1. ZrO2 covered by W3Al: r²SCAN with HSE06 band edges (remark: a learned potential made the glass; doubtful) p-type barrier height 3.94 eV
2. I-42d CuBS2(101) on Cmcm MgTi2O5(110): r²SCAN+rVV10 separation work 0.71 J m-2, shortest film–substrate distance 1.94 angstrom, potential step due to the interface dipole 0.70 eV
3. Hf-terminated SrHfO3(101) (orthorhombic perovskite type)/Al(001) interface: r²SCAN+rVV10 (remark: this method failed its lab check) ideal work of separation (W_sep) 1.41 J m-2, work of adhesion (limited to the metal's work of cohesion) 1.41 J m-2, wetting angle 80 °
4. O substituting for C at the TiC(111)/4H-SiC(0001) interface, 3.05×10¹⁴ atoms/cm²: hybrid DFT (HSE06) (remark: a lone dopant may differ; an idealized interface; the same calculation in r2SCAN failed its lab check on Si and Ge) relative energy of the dopant on a bulk-like C site in 4H-SiC, referenced to the main interface site 3.46 eV, substitutional site energy on the C site in the fourth atomic layer of 4H-SiC, relative to the main interface site 3.67 eV, site energy when replacing carbon in the second atomic layer of TiC, with the main interface site taken as zero 0.00 eV, energy at the C site in bulk TiC relative to the main interface site -0.68 eV
5. ScCo on GaN(000-1): DFT (r2SCAN) γ_int 0.76 J m-2
6. VCoSi contact on BeTe(001): DFT (r2SCAN) γ_int 1.79 J m-2
7. cubic KNiF3(100) with a Pu2C3-type Y2C3(100) overlayer: r²SCAN+rVV10 (remark: this method failed a lab check: work of separation) separation work 2.04 J m-2
8. monoclinic Ag2SiS3(001) grown on cubic LaP(100): r²SCAN+rVV10 with HSE06 band edges band offset VBM(Ag2SiS3) − VBM(LaP) -1.47 eV, band offset CBM(Ag2SiS3) − CBM(LaP) 0.96 eV